Calculated properties

Task: estimate the BEEF-vdW result for lead substituting for bismuth in RhPdBi<sub>4</sub> (space group P4/mmm) (1 in every 16 substituted) (remark: doubtful: it includes the strain energy of another functional's geometry).
Answer: substitution energy E<sub>sub</sub> 0.28 eV

Q: What does HSE give for a neutral F vacancy (5-fold site) in FrTl2F7 (space group Cmmm) (30-atom cell)?
A: The calculated largest E<sub>g</sub> near the Fermi energy is 3.449 eV and the calculated occupied-unoccupied gap is 0.000 eV.